First-principles data

[LAK on r2SCAN geometries] InGaZnO4 in the amorphous phase, O atom (bonded to 1 In, 1 Ga and 2 Zn; 3.69 Å from the defect) at an O vacancy (charge +2; the missing O was bonded to 1 Ga and 2 Zn; nearest metals Zn at 2.6 Å, Zn at 2.8 Å, Zn at 2.9 Å, Ga at 2.9 Å and Ga at 3.5 Å) (remark: such values missed their lab check; a learned potential made the glass): quadrupole coupling C_Q of ¹⁷O = 3.39 MHz
[LAK on r2SCAN geometries] non-crystalline In–Ga–Zn oxide with [In]:[Ga]:[Zn] = 5:1:6, O atom (bonded to 2 In and 1 Zn; to 1 In and 3 Zn without the defect; 2.88 Å from the defect) at interstitial H (charge -1; as H on metal; nearest metals Zn at 1.6 Å, Zn at 1.7 Å, In at 2.7 Å, In at 3.4 Å and Ga at 3.6 Å) (remark: such values missed their lab check; a learned potential made the glass; usually not the lowest form at this charge; includes a lasting rearrangement of the glass): quadrupole coupling C_Q of ¹⁷O = 3.39 MHz